[MS-PBEl] Sn7Si5 [Pm]: heat of formation = 0.17 eV atom⁻¹
[DFT-PBEsol] NaReF6 [R-3m]: calculated E_gap = 0.00 eV